otherwise H-covered Si(110), reaction SiH3Cl(g) → SiH2Cl* + H* (dissociative adsorption) at two bonded surface atoms (bare Si and bare Si), 1.25 nm² cell; HSE06-D3(BJ)//r2SCAN+rVV10 (remark: not checked against measurements); adsorption energy before reaction, E(adsorbed) − E(separated): -0.57 eV; E(product) − E(separated reactants): -2.52 eV
α-quartz SiO2(0001) with a geminal silanol density of 9.7 × 10^14 OH/cm², etch step (*O)2Si(OH)2 + HBr(g) → (*O)2SiBr(OH) + H2O(g) (HBr replacing OH), 1.44 nm² slab cell; r2SCAN+rVV10 (remark: not checked against measurements); E_ads of the reactant prior to reaction (more negative = stronger binding): -0.28 eV; ΔE_rxn (separated reactants → separated products): 0.56 eV; reaction energy to the adsorbed products, referenced to the separated reactants, excluding desorption: 0.28 eV; desorption energy of the volatile product: 0.28 eV
Si0.5Ge0.5(100)-(2×1) with its dimer atoms each bearing one H, etch step (*Ge)GeF3 + HF(g) → *GeH + GeF4(g) (HF breaking the last Ge-Ge back bond; once the site has reacted with 2 HF), 1.22 nm² slab cell; rev-vdW-DF2//r2SCAN+rVV10 (remark: not checked against measurements; one random arrangement of the alloy); E_ads of the reactant prior to reaction (more negative = stronger binding): -0.39 eV; ΔE_rxn (separated reactants → separated products): 0.52 eV; reaction energy to the adsorbed products, referenced to the separated reactants, excluding desorption: 0.26 eV; desorption energy of the volatile product: 0.26 eV
bare Cu(111), reaction HfCl4 → HfCl3* + Cl* (dissociative adsorption), 0.88 nm² cell; RPBE//r2SCAN+rVV10 (remark: not checked against measurements); adsorption energy before reaction, E(adsorbed) − E(separated): 0.86 eV; E(product) − E(separated reactants): 0.72 eV; energy of the product at the best site found, relative to the separated reactants: 0.67 eV